{"formula": "two-Si-backed N dangling-bond trap near Si3N4 on polar-face GaN", "case": "3.3 Å into the amorphous Si3N4 from interface 2, the N face, (000-1), of GaN against Si3N4, total charge 0, reaction: N• + H2 → N-H + H", "xc": "HSE06", "remark": "one path at one site in one model; the released atom ends up bonded, not free; more than one step, with one saddle converged; not checked against measurements", "energy of the transition state relative to the neutral dangling bond alone and H2 in the gas [eV]": 0.76}
{"formula": "clean α-Al2O3(0001)", "case": "Si atom (bonded to 2 H and 2 N, and to O of the surface) of intact adsorbed SiH2(NEt2)2, coverage = 0.73/nm2", "xc": "r2SCAN ΔSCF on r2SCAN+rVV10 geometries", "remark": "not checked against measurements; partly dissociated, with a bond stretched by over 18%", "core-level Si 2p3/2 binding-energy shift (relative to Si bonded to 2 H and 2 N in gaseous SiH2(NEt2)2) [eV]": 0.36, "initial-state part of the Si 2p3/2 shift (relative to Si bonded to 2 H and 2 N in gaseous SiH2(NEt2)2) [eV]": 1.38, "final-state (screening) part of the Si 2p3/2 shift (relative to Si bonded to 2 H and 2 N in gaseous SiH2(NEt2)2) [eV]": -1.02}
{"formula": "second transition state in the aqueous cleavage of the Si-H bond of Si(SiH3)(OH)2-H (a cluster model of silicon) by water", "case": "3 further explicit waters, in pure water, associative path; at this point: Si-H breaks and H transfer", "xc": "ωB97M-V/SMD//B3LYP-D4", "Si-H Wiberg bond order (bond to the leaving group)": 0.38, "intrinsic atomic orbital charge on the central Si [e]": 1.41, "intrinsic atomic orbital charge on the leaving H [e]": -0.29}
{"formula": "4H-SiC", "case": "Li(C), substitutional site 2a, coordination number 4 with Si ligands, mean bond length at the site 1.89 Å", "xc": "HSE06", "remark": "a charge may not be stable; the host's gap may be too narrow", "transition level above valence band (+3/+2) [eV]": 1.33, "transition level below conduction band (+3/+2) [eV]": 1.81, "transition level above valence band (+2/+1) [eV]": 1.45, "transition level below conduction band (+2/+1) [eV]": 1.69, "transition level above valence band (+1/0) [eV]": 2.03, "transition level below conduction band (+1/0) [eV]": 1.11}
{"formula": "monolayer MoS2 with 11.5 × 10¹⁴ cm⁻² of adsorbed hydrogen", "case": "reaction 1/2 H2(g) → H(surface), 1.40 nm^2 surface supercell", "xc": "rev-vdW-DF2//r2SCAN+rVV10", "remark": "not checked against measurements; a rebuilt layer, which a real surface needn't reach", "mean reaction energy (from zero up to this coverage) [eV]": 0.85, "mean reaction energy (from 8.6 per nm² up to this coverage) [eV]": 0.72}
{"formula": "dissociation of adsorbed SiH2I2 into adsorbed SiH2I and I on O-covered, Si-terminated tetragonal MoSi2(112) (12.1 O nm⁻²)", "case": "cell cross-section 1.24 nm^2", "xc": "harmonic transition-state theory on r2SCAN+rVV10//rev-vdW-DF2", "remark": "the same calculation in rev-vdW-DF2 missed its lab check on clean surfaces' barriers; the surface itself rearranges; the layer has a lower arrangement that the search missed; the barrier may be too high, as the path starts above the reactants' lowest state; the layer rearranges into a higher form than its reference, and a lower one may exist; may include a further rebuilding of the surface", "log10 of the forward rate constant in s⁻¹ (200 °C)": -23.3, "log10 of the forward rate constant in s⁻¹ (300 °C)": -17.0, "log10 of the forward rate constant in s⁻¹ (400 °C)": -12.6, "log10 of the backward rate constant in s⁻¹ (300 °C, per site at unit coverages)": -18.2}
{"formula": "O vacancy near the interface of the (001) face of monoclinic HfO2 on amorphous SiO2", "case": "6.0 Å into the amorphous SiO2 from interface 1, total charge 0, reaction: Si-Si + H2 → Si-H + H-Si", "xc": "RPBE + transition-state theory with a kT/h prefactor", "remark": "one path at one site in one model; an end point may not be fully relaxed; not checked against measurements", "log10 of the zero-point-corrected reverse rate per second (at 125 °C)": -16.0, "log10 of the zero-point-corrected reverse rate per second (at 400 °C)": -4.0}
{"formula": "free-standing (001) slab of polar orthorhombic (Pca21) Hf0.5Zr0.5O2 with 6 cation layers", "case": "polar axis c, Hf and Zr in alternate planes, at +1.5% biaxial strain, bare, faces named by its polarization as cut", "xc": "r2SCAN+rVV10", "remark": "not checked against measurements; the film left that phase as it relaxed, and what it became depends on the search; the k-mesh can miss a band edge", "ionisation energy (polarization's positive face) [eV]": 7.59, "ionisation energy (polarization's negative face) [eV]": 7.59, "electron affinity (polarization's positive face) [eV]": 3.55, "electron affinity (polarization's negative face) [eV]": 3.55, "calculated band gap (counting any surface states) [eV]": 4.05}
{"formula": "regular C-C bond with added H near the interface of SiO2 on the polar faces of 4H-SiC (model 4)", "case": "1.1 Å deep in 4H-SiC, interface 1, Si-face (0001) 4H-SiC/SiO2", "xc": "r2SCAN", "remark": "one site in one model; the passivant doesn't stay bonded at the defect; the defect moves or rebonds away from this site; not checked against measurements", "passivation reaction energy (negative if exothermic) exchanging atoms with H2 molecules (Fermi level at mid-gap of 4H-SiC) [eV]": 0.72}
{"formula": "electron-impact dissociative attachment of YOBr gas forming YO and Br⁻", "xc": "B2GP-PLYP-D3(BJ)//ωB97X-D3(BJ)", "remark": "not checked against measurements", "thermochemical threshold energy at 0 K [eV]": 0.89}
{"formula": "wurtzite GaN", "sg": "P6_3mc", "case": "Mn(Ga), charge -1, spin 5/2, about C3v symmetry, nucleus: Mn with 4 N at 2.07 to 2.08 Å, part of the defect and with the most spin", "xc": "DD-PBE0 on HSE06 geometries", "remark": "not checked against measurements", "quadrupole coupling eQVzz/h of ⁵⁵Mn [MHz]": 0.88}
{"formula": "single gas-phase pair of neutral Ar atoms", "case": "lowest electronic state found, relative to the separated-atom limit", "xc": "scalar-relativistic r2SCAN", "remark": "this method missed its lab check on noble gases' repulsion below 80 eV", "interaction energy (1.6 Å apart) [eV]": 15.48, "interaction energy (1.8 Å apart) [eV]": 8.481, "interaction energy (2 Å apart) [eV]": 4.469, "interaction energy (2.2 Å apart) [eV]": 2.277, "interaction energy (2.4 Å apart) [eV]": 1.122, "interaction energy (2.6 Å apart) [eV]": 0.532}
{"formula": "a 5-atom Au cluster on Rh(111)", "case": "unreacted with the surface", "xc": "r2SCAN+rVV10", "remark": "this method missed its lab check; a larger cell may hold a lower, longer shape; the slab's magnetism may be an artefact", "energy of the heaped or upright form less the flat-lying form [eV]": 0.63}
{"formula": "Bi_Cu substitutional defect at the Σ5(210)[001] STGB in fcc Cu", "case": "0 K tensile test normal to the grain boundary with no lateral cell relaxation, one Bi atom for every 0.14 nm² of boundary, 30-site bicrystal model measuring 3.6 Å in its narrowest direction with a boundary every 12 Å, original gauge length for strain taken as the clean bicrystal's length", "xc": "r2SCAN", "distance between the Cu-Cu neighbours that the load stretches most (at 0% strain) [Å]": 2.55, "radius of the largest void, to the nearest nucleus (at 0% strain) [Å]": 2.2}
{"formula": "scission of SiHCl2* into SiCl2* and H* on the (011) face of IrSi terminated by Si (axes b < a < c)", "xc": "rev-vdW-DF2", "remark": "not checked against measurements", "reaction energy (each species adsorbed separately) [eV]": -0.29}
{"formula": "bare MgO(100)", "case": "reaction Mg(CH3COO)2* + 2 H* (on O) → Mg vacancy holding 2 H + Mg(CH3COO)2(g) at a top Mg atom (originally bonded to 5 O), 1.41 nm² cell", "xc": "rev-vdW-DF2//r2SCAN+rVV10", "remark": "not checked against measurements; a state may be metastable", "desorption energy of the etch product [eV]": 2.66}